With DFT (PBEsol), we obtain for KHf2Ti2N5 (C2/m, no. 12) a ΔEf of -1.40 eV atom⁻¹. With r2SCAN meta-GGA, we obtain for Nb5N6 (P6_3/mcm, no. 193) (face: (0 0 1), rich: N) a (001) surface energy γ for the lowest-energy termination at the nitrogen-rich limit of 1.89 J/m^2.